First-principles data

PBE0-D3(BJ)/SMD//B3LYP-D4 predicts that the aqueous cleavage of the Si-O bond of SiF2-O in the ring SiF2O(SiH2O)3 (a cluster model of SiO2) by HF (3 further explicit waters, etchant at 1 mol/L, an alternative to the lowest path found, associative path) (remark: this method missed its lab check) has a Gibbs free energy barrier at 25 °C (largest rise from the reactants or any preceding minimum) of 49.0 kJ mol⁻¹. PBE0-D3(BJ)/SMD//B3LYP-D4 predicts that the oxidative attack of peracetic acid on the Si–Ge bond of Si(SiH3)2(OH)–GeH3 (a cluster mimicking SiGe) in aqueous medium (reactants plus 3 explicit H2O, etchant conc. 1 M, multistep oxidative route) (remark: this method missed its lab check; ωB97M-V's barriers for Ge and SiGe are far above those from measured etch rates) has a Gibbs free energy barrier at 25 °C (largest rise from the reactants or any preceding minimum) of 79.8 kJ mol⁻¹ and a log10 of the Eyring rate constant per bond (s⁻¹) at 25 °C and 1 M etchant of -1.2. DLPNO-CCSD(T)/CBS//B3LYP-D4 plus ωB97M-V/SMD solvation gives Si–H bond scission by OH⁻(aq) in the SiGe model cluster Si(GeH3)(OH)2–H (plus 3 explicit H2O, etchant conc. 1 M, proceeding associatively) (remark: this method missed its lab check) a Gibbs free energy barrier at 25 °C (largest rise from the reactants or any preceding minimum) of 55.0 kJ mol⁻¹ and a log10 of the Eyring rate constant per bond (s⁻¹) at 25 °C and 1 M etchant of 3.2. r²SCAN-D4/SMD//B3LYP-D4 predicts that the aqueous cleavage of the Sb-O bond of Sb(OH)2-OSb(OH)2 (a cluster model of the native oxide of a III-V compound of Sb) by F⁻ (plus 3 explicit H2O, etchant conc. 1 M, proceeding associatively) (remark: this method missed its lab check) has a Gibbs free energy barrier at 25 °C (largest rise from the reactants or any preceding minimum) of 45.8 kJ mol⁻¹ and a log10 of the Eyring rate constant per bond (s⁻¹) at 25 °C and 1 M etchant of 4.8. ωB97M-V/C-PCM//B3LYP-D4 predicts that the aqueous cleavage of the Si-C bond of Si(OH)3-CH3 (a cluster model of a low-k organosilicate) by F⁻ with NH4⁺ (3 further explicit waters, etchant at 1 mol/L, its parts already together, associative path) (remark: this method missed its lab check) has a Gibbs free energy barrier at 25 °C (largest rise from the reactants or any preceding minimum) of 162.1 kJ mol⁻¹ and a log10 of the Eyring rate constant per bond (s⁻¹) at 25 °C and 1 M preassociated etchant of -15.6. PBE0-D3(BJ)/SMD//B3LYP-D4 predicts that the aqueous cleavage of the Ti-O bond of Ti(OH)3-OTi(OH)3 (a cluster model of TiO2) by Cl⁻ (3 further explicit waters, etchant at 1 mol/L, an alternative to the lowest path found, a path on which the metal first binds the new group) (remark: this method missed its lab check; the metal has fewer neighbors than in many solids, so may react far more easily than its film; the metal may hold too few waters; ωB97M-V's barriers on metals are below measured ones; forms with a further bridge, which can be much lower, were left out) has a Gibbs free energy barrier at 25 °C (largest rise from the reactants or any preceding minimum) of 68.2 kJ mol⁻¹. ωB97M-V/C-PCM//B3LYP-D4 gives OH⁻-mediated Si–Ge bond breaking with N(CH3)4⁺ participation in the SiGe model compound Si(GeH3)(OH)2-GeH3 in water (associative route in 1 M pre-associated etchant with 3 extra explicit solvent waters) (remark: this method missed its lab check; ωB97M-V's barriers for Ge and SiGe are far above those from measured etch rates) a Gibbs free energy barrier at 25 °C (largest rise from the reactants or any preceding minimum) of 53.4 kJ mol⁻¹ and a log10 of the Eyring rate constant per bond (s⁻¹) at 25 °C and 1 M preassociated etchant of 3.4. LC-ωPBE-D3(BJ)/SMD//B3LYP-D4 gives aqueous Ge-H bond breaking on germanium (GeH(GeH3)F-H cluster) with HF as the etching species (plus 3 explicit H2O, etchant conc. 1 M, proceeding associatively) (remark: this method missed its lab check; ωB97M-V's barriers for Ge and SiGe are far above those from measured etch rates) a Gibbs free energy barrier at 25 °C (largest rise from the reactants or any preceding minimum) of 130.6 kJ mol⁻¹ and a log10 of the Eyring rate constant per bond (s⁻¹) at 25 °C and 1 M etchant of -10.1. ωB97M-V/SMD//B3LYP-D4 gives the aqueous-phase reaction GeH(GeH3)(SiH3)-GeH3 + F⁻ (Ge–Ge cleavage, SiGe cluster model) (3 additional explicit water molecules, 1 M etchant, direct pathway without adduct formation) (remark: this method missed its lab check; ωB97M-V's barriers for Ge and SiGe are far above those from measured etch rates) a Gibbs free energy barrier at 25 °C (largest rise from the reactants or any preceding minimum) of 163.4 kJ mol⁻¹, a log10 of the Eyring rate constant per bond (s⁻¹) at 25 °C and 1 M etchant of -15.8 and an Eyring log(k2/M⁻¹ s⁻¹) per bond at 25 °C and infinite dilution of -15.8. r²SCAN-D4/SMD//B3LYP-D4 gives the Si–N scission reaction between F⁻ and a water-solvated silicon nitride cluster (Si(NHSiH3)2F-NHSiH3) (3 additional explicit H₂O, etchant at 1 mol L⁻¹, alternative pathway (associative) rather than the lowest found) (remark: this method missed its lab check; ωB97M-V's Si-N barriers are far below those from measured etch rates) a Gibbs free energy barrier at 25 °C (largest rise from the reactants or any preceding minimum) of 70.5 kJ mol⁻¹. r²SCAN-D4/SMD//B3LYP-D4 gives hydrolysis of Si(OH)3–OSiF3 (a cluster mimicking SiO2) at the Si–O bond promoted by H3PO4(aq) (plus 3 explicit H2O, etchant conc. 1 M, proceeding associatively) (remark: this method missed its lab check) a Gibbs free energy barrier at 25 °C (largest rise from the reactants or any preceding minimum) of 67.6 kJ mol⁻¹ and a log10 of the Eyring rate constant per bond (s⁻¹) at 25 °C and 1 M etchant of 0.9. ωB97M-V/SMD//B3LYP-D4 gives the aqueous cleavage of the Si-O bond of Si(OH)3-OB(OH)3⁻ (a cluster model of borosilicate glass) by water (associative pathway in pure water, 3 extra explicit H2O) (remark: this method missed its lab check) a Gibbs free energy barrier at 25 °C (largest rise from the reactants or any preceding minimum) of 105.7 kJ mol⁻¹ and a log₁₀(k_TST/s⁻¹) per bond (pure H₂O, 25 °C) of -5.7. LC-ωPBE-D3(BJ)/SMD//B3LYP-D4 gives the aqueous cleavage of the Ge-S bond of Ge(OH)3-SGeH3 (a cluster model of sulfur-passivated germanium) by OH⁻ (plus 3 explicit H2O, etchant conc. 1 M, proceeding associatively) (remark: this method missed its lab check) a Gibbs free energy barrier at 25 °C (largest rise from the reactants or any preceding minimum) of 46.6 kJ mol⁻¹ and a log10 of the Eyring rate constant per bond (s⁻¹) at 25 °C and 1 M etchant of 4.6. r²SCAN-D4/SMD//B3LYP-D4 gives H3PO4-mediated Si–N bond scission by water at the Si(NH2)2-NH unit of the Si(NH2)2NH(SiH2NH) ring (silicon nitride cluster model, aqueous phase) (etchant conc. 1 M, 3 added explicit waters, 2nd alternate to the lowest path located, associative type) (remark: this method missed its lab check; ωB97M-V's Si-N barriers are far below those from measured etch rates) a Gibbs free energy barrier at 25 °C (largest rise from the reactants or any preceding minimum) of 28.9 kJ mol⁻¹. DLPNO-CCSD(T)/CBS//B3LYP-D4 plus ωB97M-V/SMD solvation predicts that the aqueous cleavage of the Si-Si bond of SiH(OH)2-SiH3 (a cluster model of silicon) by HF2⁻ (3 further explicit waters, etchant at 1 mol/L, associative path) (remark: this method missed its lab check) has a Gibbs free energy barrier at 25 °C (largest rise from the reactants or any preceding minimum) of 58.4 kJ mol⁻¹ and a log10 of the Eyring rate constant per bond (s⁻¹) at 25 °C and 1 M etchant of 2.6. LC-ωPBE-D3(BJ)/SMD//B3LYP-D4 gives F⁻-induced Ge-Ge bond breaking in GeH2(OH)-GeH3 (a germanium cluster model) in water (3 additional explicit H₂O, etchant at 1 mol L⁻¹, alternative pathway (associative) rather than the lowest found) (remark: this method missed its lab check; rough, as a constrained structure stands in for a saddle; ωB97M-V's barriers for Ge and SiGe are far above those from measured etch rates) a Gibbs free energy barrier at 25 °C (largest rise from the reactants or any preceding minimum) of 139.6 kJ mol⁻¹. LC-ωPBE-D3(BJ)/SMD//B3LYP-D4 predicts that the reaction Si(SiH3)3-SiH3 + HF2⁻ (Si-Si cleavage, aqueous, Si cluster model) (3 additional explicit H₂O, etchant at 1 mol L⁻¹, alternative pathway (associative) rather than the lowest found) (remark: this method missed its lab check) has a Gibbs free energy barrier at 25 °C (largest rise from the reactants or any preceding minimum) of 151.6 kJ mol⁻¹. r²SCAN-D4/SMD//B3LYP-D4 gives Si–H bond scission by HF2⁻(aq) in the SiGe model cluster Si(GeH3)2F–H (plus 3 explicit H2O, etchant conc. 1 M, proceeding associatively) (remark: this method missed its lab check; B3LYP-D4 and ωB97M-V disagree, so the saddle may be misplaced) a Gibbs free energy barrier at 25 °C (largest rise from the reactants or any preceding minimum) of 43.1 kJ mol⁻¹ and a log10 of the Eyring rate constant per bond (s⁻¹) at 25 °C and 1 M etchant of 5.2. LC-ωPBE-D3(BJ)/SMD//B3LYP-D4 predicts that the aqueous cleavage of the Si-O bond of Si(CH3)3-OSiH3 (a cluster model of a low-k organosilicate) by water (helped by NH4⁺) (3 further explicit waters, etchant at 1 mol/L, direct path with no adduct) (remark: this method missed its lab check) has a Gibbs free energy barrier at 25 °C (largest rise from the reactants or any preceding minimum) of 122.2 kJ mol⁻¹ and a log10 of the Eyring rate constant per bond (s⁻¹) at 25 °C and 1 M etchant of -8.6. LC-ωPBE-D3(BJ)/SMD//B3LYP-D4 predicts that the oxidation of the Si–Si bond in the silicon cluster model Si(OH)3–SiH3 by aqueous peracetic acid (reactants plus 3 explicit H2O, etchant conc. 1 M, multistep oxidative route) (remark: this method missed its lab check) has a Gibbs free energy barrier at 25 °C (largest rise from the reactants or any preceding minimum) of 92.2 kJ mol⁻¹ and a log10 of the Eyring rate constant per bond (s⁻¹) at 25 °C and 1 M etchant of -3.4. r²SCAN-D4/SMD//B3LYP-D4 gives the aqueous cleavage of the Si-O bond of SiF3-OSi(NH2)3 (a cluster model of silicon oxynitride) by OH⁻ (3 further explicit waters, etchant at 1 mol/L, an alternative to the lowest path found, associative path) (remark: this method missed its lab check) a Gibbs free energy barrier at 25 °C (largest rise from the reactants or any preceding minimum) of 53.5 kJ mol⁻¹. ωB97M-V/SMD//B3LYP-D4 gives the aqueous cleavage of the Ge-Ge bond of GeH(OH)2-GeH3 (a cluster model of germanium) by F⁻ (3 further explicit waters, etchant at 1 mol/L, associative path) (remark: this method missed its lab check; ωB97M-V's barriers for Ge and SiGe are far above those from measured etch rates) a Gibbs free energy barrier at 25 °C (largest rise from the reactants or any preceding minimum) of 114.5 kJ mol⁻¹, a log10 of the Eyring rate constant per bond (s⁻¹) at 25 °C and 1 M etchant of -7.3 and an Eyring log(k2/M⁻¹ s⁻¹) per bond at 25 °C and infinite dilution of -7.3. PBE0-D3(BJ)/SMD//B3LYP-D4 predicts that hydrolysis of Si(OSiH3)F2–OSiH3 (a cluster mimicking SiO2) at the Si–O bond promoted by NH3(aq) (3 additional explicit H₂O, etchant at 1 mol L⁻¹, alternative pathway (associative) rather than the lowest found) (remark: this method missed its lab check) has a Gibbs free energy barrier at 25 °C (largest rise from the reactants or any preceding minimum) of 56.2 kJ mol⁻¹. ωB97M-V/C-PCM//B3LYP-D4 predicts that the HF2⁻-induced cleavage in water of the Si-Cl bond of Si(OSiH3)2(OH)-Cl (a model cluster for SiO2 containing Cl residues) (3 additional explicit H₂O, etchant at 1 mol L⁻¹, alternative pathway (associative) rather than the lowest found) (remark: this method missed its lab check) has a Gibbs free energy barrier at 25 °C (largest rise from the reactants or any preceding minimum) of 41.1 kJ mol⁻¹. PBE0-D3(BJ)/SMD//B3LYP-D4 predicts that the aqueous oxidation of the Si-Si bond of Si(OSiH3)(SiH3)(OH)-SiH3 (a cluster model of silicon with oxygen) by HO2⁻ (reactants plus 3 explicit H2O, etchant conc. 1 M, multistep oxidative route) (remark: this method missed its lab check) has a Gibbs free energy barrier at 25 °C (largest rise from the reactants or any preceding minimum) of 37.7 kJ mol⁻¹ and a log10 of the Eyring rate constant per bond (s⁻¹) at 25 °C and 1 M etchant of 6.2. PBE0-D3(BJ)/SMD//B3LYP-D4 predicts that Si-O cleavage by aqueous HO2⁻ (O-O bond preserved) in a Si(OSiH3)(OH)2-OSiH3 cluster representing SiO2 (plus 3 explicit H2O, etchant conc. 1 M, proceeding associatively) (remark: this method missed its lab check) has a Gibbs free energy barrier at 25 °C (largest rise from the reactants or any preceding minimum) of 75.0 kJ mol⁻¹ and a log10 of the Eyring rate constant per bond (s⁻¹) at 25 °C and 1 M etchant of -0.3. ωB97M-V/C-PCM//B3LYP-D4 predicts that borosilicate glass B-O scission by HF2⁻ (aqueous, cluster model B(OH)2-OSi(OH)3) (plus 3 explicit H2O, etchant conc. 1 M, proceeding associatively) (remark: this method missed its lab check; a lower path may exist) has a Gibbs free energy barrier at 25 °C (largest rise from the reactants or any preceding minimum) of 37.7 kJ mol⁻¹ and a log10 of the Eyring rate constant per bond (s⁻¹) at 25 °C and 1 M etchant of 6.2. PBE0-D3(BJ)/SMD//B3LYP-D4 gives the aqueous cleavage of the Ga-N bond of [Ga(OH)3-NH2]⁻ (a cluster model of GaN in an alkali) by water (hydrolysis in pure H₂O, 3 explicit waters in addition to the reactants) (remark: this method missed its lab check; the metal has fewer neighbors than in many solids, so may react far more easily than its film; the metal may hold too few waters; ωB97M-V's barriers on metals are below measured ones) a Gibbs free energy barrier at 25 °C (largest rise from the reactants or any preceding minimum) of 4.1 kJ mol⁻¹ and a log₁₀(k_TST/s⁻¹) per bond (pure H₂O, 25 °C) of 12.1. LC-ωPBE-D3(BJ)/SMD//B3LYP-D4 predicts that neutral aqueous hydrolysis of Si(OH)3–OSi(OH)3 (a cluster mimicking SiO2) at the Si–O bond (pure water, 4 explicit water molecules added, associative alternative to the lowest pathway identified) (remark: this method missed its lab check) has a Gibbs free energy barrier at 25 °C (largest rise from the reactants or any preceding minimum) of 81.0 kJ mol⁻¹. PBE0-D3(BJ)/SMD//B3LYP-D4 predicts that Si nitride Si-N bond cleavage by HF + H3O⁺ (Si(NH2)3-NHSi(OH)3 cluster, water as solvent) (associative mechanism, not the lowest pathway located, 3 additional explicit waters, preformed etchant complex at 1 mol/L) (remark: this method missed its lab check; ωB97M-V's Si-N barriers are far below those from measured etch rates) has a Gibbs free energy barrier at 25 °C (largest rise from the reactants or any preceding minimum) of 83.5 kJ mol⁻¹. r²SCAN-D4/SMD//B3LYP-D4 gives the aqueous cleavage of the Si-H bond of Si(OH)-H on an edge of a ten-atom cage cut from silicon and capped with H, as on a (100) face (a cluster model of silicon) by HF (3 additional explicit H₂O, etchant at 1 mol L⁻¹, alternative pathway (associative) rather than the lowest found) (remark: this method missed its lab check) a Gibbs free energy barrier at 25 °C (largest rise from the reactants or any preceding minimum) of 59.2 kJ mol⁻¹. ωB97M-V/SMD//B3LYP-D4 gives Ge-Si bond oxidation by H2O2(aq) (SiGe under native oxide, cluster model Ge(OSiH3)3-SiH3) (reactants plus 3 explicit H2O, etchant conc. 1 M, multistep oxidative route) (remark: this method missed its lab check; ωB97M-V's barriers for Ge and SiGe are far above those from measured etch rates) a Gibbs free energy barrier at 25 °C (largest rise from the reactants or any preceding minimum) of 78.7 kJ mol⁻¹, a log10 of the Eyring rate constant per bond (s⁻¹) at 25 °C and 1 M etchant of -1.0 and an Eyring log(k2/M⁻¹ s⁻¹) per bond at 25 °C and infinite dilution of -1.0.